Task: estimate the PBE result for monoclinic GeSi₂O₆ (C2, #5) (+2.4% biaxial strain in the (001) plane).
Answer: a 9.019 Å, lattice parameter b 5.125 Å, lattice constant c 5.525 Å, density 2.924 g cm⁻³, mean distance to the closest neighbouring atom 1.646 Å and distance from germanium to the closest atom in its first coordination shell 1.754 Å

Task: estimate the r²SCAN+D3(BJ) result for YI (P-3m1).
Answer: a 3.932 Å, lattice constant c 10.62 Å, density 5.041 g cm⁻³ and mean distance to the closest neighbouring atom 3.108 Å

Task: estimate the PBEsol result for an ultrathin sheet of Mo₂SeS₃.
Answer: a 3.171 Å, lattice parameter b 5.488 Å, mean distance to the closest neighbouring atom 2.409 Å, z_max − z_min of the atomic positions 3.272 Å, distance from molybdenum to the closest atom in its first coordination shell 2.384 Å and distance from molybdenum to the furthest atom in its first coordination sphere 2.517 Å

Q: What does PBE give for Cu2CoSnSe4 (C2)?
A: The a is 8.055 Å, the lattice parameter b is 11.41 Å, the lattice constant c is 5.689 Å, the density is 5.560 g cm⁻³, the mean distance to the closest neighbouring atom is 2.429 Å and the cell angle beta (conventional cell) is 134.9 degrees.
Experiment gives Cu2CoSnSe4 (tetragonal, I-42m) a density of 5.66 g/cm³ (calculated from X-ray cell).

Q: What does PBE+U give for NaCo2Ga3O8 (Pmna)?
A: The a is 5.997 Å, the lattice parameter b is 6.032 Å and the lattice constant c is 8.319 Å.

Task: estimate the rev-vdW-DF2 result for trigonal Al₃Ga₃N₄Sb₂ (P3m1, #156) (at 4 GPa).
Answer: a 3.108 Å, lattice constant c 21.41 Å, density 5.466 g cm⁻³, mean distance to the closest neighbouring atom 2.134 Å, distance from antimony to the closest atom in its first coordination shell 2.731 Å and distance from antimony to the furthest atom in its first coordination sphere 3.266 Å

Task: estimate the PBE+U result for normal spinel ZFO.
Answer: a 8.539 Å
When it is measured, a = 8.43 Å (franklinite, spinel).

Q: What does PBEsol give for wurtzite gallium antimonide (P6₃mc, #186) (at 3 GPa)?
A: The a is 4.232 Å, the lattice constant c is 6.979 Å, the density is 5.875 g cm⁻³, the mean distance to the closest neighbouring atom is 2.597 Å, the distance from antimony to the closest atom in its first coordination shell is 2.597 Å and the distance from antimony to the furthest atom in its first coordination sphere is 2.608 Å.
In experiments on GaSb (F-43m) at ambient pressure, the density is 5.62 g/cm³ (298 K).

Q: What does PBEsol give for trigonal SnSiC₂ (P3m1, #156) (-1.5% biaxial strain in the (0001) plane)?
A: The a is 3.265 Å, the lattice constant c is 5.510 Å, the density is 5.577 g cm⁻³, the mean distance to the closest neighbouring atom is 1.941 Å, the distance from tin to the closest atom in its first coordination shell is 2.081 Å and the distance from tin to the furthest atom in its first coordination sphere is 2.192 Å.

Q: What does PBE give for TiNiAl2 (P3m1)?
A: The a is 2.822 Å, the lattice constant c is 8.548 Å, the density is 4.522 g cm⁻³ and the mean distance to the closest neighbouring atom is 2.599 Å.

Task: estimate the PBE result for MoCrNi2 (P4/mmm) (+2.4% biaxial strain in the (001) plane) (remark: doubtful).
Answer: a 2.612 Å, lattice constant c 7.316 Å, density 8.827 g cm⁻³, mean distance to the closest neighbouring atom 2.534 Å, distance from molybdenum to the closest atom in its first coordination shell 2.612 Å and distance from molybdenum to the furthest atom in its first coordination sphere 2.694 Å

Task: estimate the PBEsol result for trigonal MoTiHfN₃ (P3m1, #156) (-3% biaxial strain in the (11-20) plane).
Answer: a 3.020 Å, lattice constant c 7.290 Å, density 10.19 g cm⁻³, mean distance to the closest neighbouring atom 2.085 Å, distance from hafnium to the closest atom in its first coordination shell 2.134 Å and distance from hafnium to the furthest atom in its first coordination sphere 2.214 Å

Q: What does r²SCAN+D3(BJ) give for monoclinic GaCuI₄ (P2/m, #10) (at 6 GPa)?
A: The a is 6.187 Å, the lattice parameter b is 3.853 Å, the lattice constant c is 6.647 Å, the density is 6.717 g cm⁻³, the mean distance to the closest neighbouring atom is 2.725 Å and the distance from copper to the closest atom in its first coordination shell is 2.730 Å.

Task: estimate the PBE result for trigonal Al₃P₂As (P3m1, #156) (-0.5% uniaxial strain along [0001]).
Answer: a 3.941 Å, lattice constant c 19.32 Å, density 2.784 g cm⁻³, mean distance to the closest neighbouring atom 2.402 Å, distance from phosphorus to the closest atom in its first coordination shell 2.387 Å and distance from phosphorus to the furthest atom in its first coordination sphere 2.402 Å

Q: What does PBEsol give for orthorhombic WTiO₅ (Pmc2₁, #26)?
A: The a is 3.366 Å, the lattice parameter b is 11.86 Å, the lattice constant c is 5.602 Å, the density is 4.631 g cm⁻³ and the mean distance to the closest neighbouring atom is 1.784 Å.

Task: estimate the PBE+D3(BJ) result for monoclinic Mo₃WTe₈ (Pm, #6) (-1% biaxial strain in the (001) plane).
Answer: a 6.247 Å, lattice parameter b 3.434 Å, lattice constant c 13.44 Å, density 8.619 g cm⁻³, mean distance to the closest neighbouring atom 2.724 Å and distance from tungsten to the closest atom in its first coordination shell 2.701 Å